{"compound": "ZrFe6P4", "space_group": "P-6m2", "system": "(10-10) surface plane, outermost layer Fe, subsurface 2 Fe", "method": "r2SCAN", "work function φ [eV]": 4.23}
{"compound": "BaCu2O2", "space_group": "I4_1/amd", "system": "substitutional magnesium impurity at the copper site (MgCu)", "method": "r2SCAN with HSE06 band edges", "transition level ε(+/0) measured from the VBM [eV]": 2.51, "transition level ε(+/0) measured down from the CBM [eV]": 0.07}
{"compound": "Cs3B6H12Se4Br", "space_group": "P6_3mc", "system": "substitutional beryllium impurity at the boron site (BeB), site 6c at 0.44 0.56 0.67", "method": "HSE06", "transition level ε(+/-) measured from the VBM [eV]": 2.26, "transition level ε(+/-) measured down from the CBM [eV]": 3.36}
{"compound": "Al2Ge2O7", "space_group": "C2/c", "system": "Al–Ge exchange defect, charge: 0", "method": "r2SCAN", "energy cost of swapping two nearby atoms [eV]": 0.80}
{"compound": "V6C5", "space_group": "P3_112", "system": "(0001) surface plane, outermost layer half a plane of C, subsurface 3 V", "method": "r2SCAN", "out-of-plane displacement of outer carbon atoms (positive away from the slab centre) [Å]": -0.16}
{"compound": "ZnBe2Se3", "space_group": "Cc", "system": "neutral vacant zinc site (VZn), Zn-rich", "method": "r2SCAN", "ΔE_f [eV]": 3.80}
{"compound": "HfTi2Ni4Sb4", "space_group": "I-42m", "system": "(110) surface plane, outermost layer HfNi2Sb2, subsurface Ni, from the bulk band edges", "method": "HSE06", "ionization potential (IP) [eV]": 4.83}
{"compound": "BaZnSnS4", "space_group": "Fdd2", "system": "substitutional nickel impurity at the tin site (NiSn), site 16b at 0.07 0.38 0.29, in the growth that favours it most", "method": "r2SCAN+rVV10 with HSE06 band edges", "remark": "further charges may be stable", "formation energy at the VBM for charge state +3 [eV]": 1.82, "formation energy at the VBM for charge state +2 [eV]": 1.46, "formation energy at the VBM for charge state +1 [eV]": 1.58, "formation energy at the VBM for charge state 0 [eV]": 2.09, "formation energy at the VBM for charge state -1 [eV]": 3.31, "formation energy at the VBM for charge state -2 [eV]": 5.72}
{"compound": "Heusler Ru2TiSn", "system": "(100) surface plane, outermost layer half a plane of Ru, subsurface TiSn, from the bulk band edges", "method": "HSE06", "electron affinity (EA) [eV]": 2.38}
{"compound": "LiTbSe2", "space_group": "R-3m", "system": "As on Se's site", "method": "r2SCAN with HSE06 band edges", "remark": "4f levels left out", "transition level ε(3+/+) measured from the VBM [eV]": 0.21, "transition level ε(3+/+) measured down from the CBM [eV]": 2.10, "transition level ε(0/-) measured from the VBM [eV]": 0.84, "transition level ε(0/-) measured down from the CBM [eV]": 1.47}
{"compound": "ordered Zr0.75Ti0.25N", "space_group": "Pm-3m", "system": "(110) surface plane, outermost layer half a plane of Zr2N2, subsurface ZrTiN2", "method": "r2SCAN", "out-of-plane displacement of outer zirconium atoms (positive away from the slab centre) [Å]": -0.21, "out-of-plane displacement of outer nitrogen atoms (positive away from the slab centre) [Å]": -0.13}
{"compound": "SnB2O3F2", "space_group": "P31m", "system": "(10-10) surface, ending in half a plane of SnO over BF, from the bulk band edges", "method": "r2SCAN", "electron affinity (EA) [eV]": 1.71}
{"compound": "Y2V2O7", "space_group": "P-1", "system": "(010) surface plane, outermost layer O, subsurface O and YV, from the bulk band edges", "method": "r2SCAN+U", "electron affinity (EA) [eV]": 3.13}
{"compound": "Ga3AlO6", "space_group": "P-1", "system": "self-trapped hole", "method": "r2SCAN", "energy gain upon self-trapping [eV]": 0.68, "trap level above the valence band edge [eV]": 1.90, "lattice deformation energy [eV]": 1.22}
{"compound": "Ga(SO4)F", "space_group": "P-1", "system": "(001) surface, ending in half a plane of Ga over O", "method": "r2SCAN", "out-of-plane displacement of outer gallium atoms (positive away from the slab centre) [Å]": -1.57}
{"compound": "α-Al2O3", "space_group": "R-3c", "system": "Ca on Al's site next to Cl on O's site", "method": "HSE06", "remark": "shallow levels aren't counted", "max. stable charge state [e]": 2, "lowest stable charge state q_min [e]": 0}